First-principles data

Crystal  Functional  Remark  Result
a-Nb17.4Ti11.8Zn1.9O68.9  r2SCAN+rVV10  a learned potential made the glass  mass density ρm 4.307 g/cc; E 83.836 GPa; average cation coordination number 5.553; average bond distance 1.953 Å; ΔE_form -2.949 eV/atom
amorphous Zr52Al24Si19Hf5 oxynitride with 36% N  r2SCAN+rVV10  a learned potential made the glass  dens. 4.90 g/cc
a-Si26.5Zr7.6La6O24.5N35.3  r2SCAN+rVV10  a learned potential made the glass  dens. 4.08 g/cc
amorphous germanium-antimony-selenium (5 at.% Ge, 17 at.% Sb and 78 at.% Se)  r2SCAN+rVV10  a learned potential made the glass  dens. 4.64 g/cc
amorphous gallium-selenium (16 at.% Ga and 84 at.% Se)  r2SCAN+rVV10  a learned potential made the glass  dens. 4.44 g/cc
amorphous Co81B19  DFT-r2SCAN  a learned potential made the glass  dens. 8.41 g/cc
amorphous indium-selenium (17 at.% In and 83 at.% Se)  r2SCAN+rVV10  a learned potential made the glass  mass density ρm 4.809 g/cc; E 19.786 GPa; average atomic coordination 2.692; average bond distance 2.552 Å; ΔE_form -0.170 eV/atom
amorphous Ta68Zr32 oxide  r2SCAN+rVV10  a learned potential made the glass  mass density ρm 7.214 g/cc; E 115.455 GPa; average cation coordination number 6.079; average bond distance 2.032 Å; ΔE_form -3.216 eV/atom
amorphous Si88Zr12 oxynitride with 46% N  r2SCAN+rVV10  a learned potential made the glass  dens. 3.16 g/cc
a-(Ta0.89Nb0.11)2O5  r2SCAN+rVV10  a learned potential made the glass  mass density ρm 7.123 g/cc; E 91.246 GPa; average cation coordination number 5.613; average bond distance 1.955 Å; ΔE_form -3.006 eV/atom
amorphous Si32Ge25Se43  r2SCAN+rVV10  a learned potential made the glass  mass density ρm 3.900 g/cc; E 39.472 GPa; average atomic coordination 3.137; average bond distance 2.383 Å; ΔE_form -0.144 eV/atom
a-Ta23.6Ti3.3Lu3O70.1  r2SCAN+rVV10  a learned potential made the glass  mass density ρm 7.485 g/cc; E 101.985 GPa; average cation coordination number 5.749; average bond distance 1.998 Å; ΔE_form -3.124 eV/atom